First-principles data

methylated amorphous SiO2 with 2.8 Si-CH3/nm² and 1.4 OH/nm² (model of SiOCH), reaction O-[C10H23Si]* + Ru(EtCp)2 → O-Ru(EtCp)* + [C10H23Si]EtCp (Ru(EtCp)2 = bis(ethylcyclopentadienyl)ruthenium) at a full inhibitor layer of (dimethylamino)dimethyl(octyl)silane (bound by SiMe2(nOct)(NMe2) + H* → SiC10H23* + C2H7N; 0.7 per nm²), 1.45 nm² of surface per supercell by optB88-vdW//r2SCAN+rVV10 (remark: not checked against measurements; a higher saddle may lie on the way; from a constrained structure, not a true saddle; one patch of a glass that a learned potential made; the slab may have a lower form) → transition-state energy (relative to the separated reactants) 2.52 eV, activation barrier (from the adsorbed state) 3.45 eV
Ru (0001), bare, reaction Hf(NMe2)4 → Hf(NMe2)3* + NMe2* (Hf(NMe2)4 = tetrakis(dimethylamido)hafnium) at a full inhibitor layer of diethyl sulfide (bound by Et2S → C2H5S* + C2H5*; 2.5 per nm²), less one molecule per cell,, 1.57 nm² of surface per supercell by rev-vdW-DF2//r2SCAN+rVV10 (remark: not checked against measurements; the inhibitors move aside, over an unknown barrier; the top may be a constrained point on the way into the layer) → transition-state energy (relative to the separated reactants) -0.34 eV, activation barrier (from the adsorbed state) 0.68 eV, shift of the transition-state energy by the inhibitor (inhibited less uninhibited surface, each at its best site) 2.22 eV
W (110), bare, reaction C6H18NSi2* + H2O → SiMe3(NHSiMe3) + OH* at a full inhibitor layer of hexamethyldisilazane (bound by SiMe3(NHSiMe3) → Si2C6H18N* + ½ H2; 2.0 per nm²), 1.48 nm² of surface per supercell by rev-vdW-DF2//r2SCAN+rVV10 (remark: r2SCAN+rVV10 missed its lab check on layers' densities and losses; a higher saddle may lie on the way; some of the layer's molecules broke further as it was packed) → transition-state energy (relative to the separated reactants) 0.23 eV
NH2/NH-terminated amorphous Si3N4 (4.3 NH2/nm², 4.3 NH/nm²), reaction N-H* + Ru(tmm)(CO)3 → N-Ru(CO)3(tmm·H)* (Ru(tmm)(CO)3 = tricarbonyl(trimethylenemethane)ruthenium) at a full inhibitor layer of benzotriazole (bound by benzotriazole + NH2* → C6H4N3* + NH3; 3.4 per nm²), 1.16 nm² of surface per supercell by rev-vdW-DF2//r2SCAN+rVV10 (remark: not checked against measurements; a higher saddle may lie on the way; from a constrained structure, not a true saddle; its edge-sharing tetrahedra may be unusually reactive; one patch of a glass that a learned potential made; the slab has a lower form; the true top may be higher) → transition-state energy (relative to the separated reactants) 2.49 eV, activation barrier (from the adsorbed state) 3.00 eV, shift of the transition-state energy by the inhibitor (inhibited less uninhibited surface, each at its best site) 2.10 eV
Cu (111), bare, reaction AlMe3 → C3H8Al* + H* (by C-H scission; AlMe3 = trimethylaluminium) at a full inhibitor layer of butanethiol (bound by BuSH → C4H9S* + ½ H2; 6.1 per nm²), 1.48 nm² of surface per supercell by optB88-vdW//r2SCAN+rVV10 (remark: not checked against measurements; a structure isn't fully relaxed; from a constrained structure, not a true saddle; includes a rearrangement of the surface; the inhibitors move aside, over an unknown barrier) → transition-state energy (relative to the separated reactants) 2.84 eV, activation barrier (from the adsorbed state) 3.31 eV, shift of the transition-state energy by the inhibitor (inhibited less uninhibited surface, each at its best site) 2.42 eV
amorphous Al2O3 with 7.2 OH per nm², reaction O-H* + SiH3Cl → O-SiH2Cl* + H2, 1.11 nm² cell by r2SCAN+rVV10 (remark: this method missed its lab check on barriers; a higher saddle may lie on the way; one patch of a glass that a learned potential made; other bonds change too; the slab has a lower form) → transition-state energy (relative to the separated reactants) 0.02 eV
amorphous HfO2 with 6.7 OH per nm², reaction O-H* + HfCp(NMe2)3 → O-Hf(C5H5)(NMe2)2* + HNMe2 (HfCp(NMe2)3 = (cyclopentadienyl)tris(dimethylamido)hafnium) at a full inhibitor layer of trimethoxy(propyl)silane (bound by Si(nPr)(OMe)3 + H* → SiC5H13O2* + CH4O; 2.5 per nm²), less one molecule per cell,, 1.19 nm² cell by r2SCAN+rVV10 (remark: not checked against measurements; one patch of a glass that a learned potential made) → transition-state energy (relative to the separated reactants) 0.49 eV, activation barrier (from the adsorbed state) 1.55 eV, shift of the transition-state energy by the inhibitor (inhibited less uninhibited surface, each at its best site) 2.22 eV, reaction energy (from the separated reactants to the adsorbed products) -0.29 eV, reaction energy (from the separated reactants to the separated products) -0.33 eV
bare TiN(100), reaction Mo(PhEt)2 → C16H19Mo* + H* (by C-H scission, on the surface's metal atoms; Mo(PhEt)2 = bis(ethylbenzene)molybdenum) at a full inhibitor layer of pyridine (bound by pyridine → C5H4N* + ½ H2; 4.5 per nm²), 1.78 nm² cell by optB88-vdW//r2SCAN+rVV10 (remark: not checked against measurements; a structure isn't fully relaxed; its electronic state is in doubt; other bonds change too; the inhibitors move aside, over an unknown barrier) → transition-state energy (relative to the separated reactants) 1.79 eV, shift of the transition-state energy by the inhibitor (inhibited less uninhibited surface, each at its best site) 1.89 eV